crystal, symmetry, method, result
PbErInCl6, P-31c, r2SCAN+rVV10 shifted to the HSE06 gap, refractive index extrapolated to infinite wavelength 1.90; high-frequency dielectric constant 3.62; n(589 nm) 1.96; long-wavelength Δn 0.049; birefringence Δn at 589 nm 0.052; V-number 20
MgPdPt2, "P4/mmm, #123", r2SCAN, imaginary dielectric function ε_2 (interband only) at 3 eV 11; imaginary dielectric function ε_2 (interband only) at 5 eV 5.1